DFT results

With r²SCAN, we obtain for ordered Sc0.75In0.25N (space group Pm-3m) a shear modulus of 144 GPa and a Young's modulus of 351 GPa.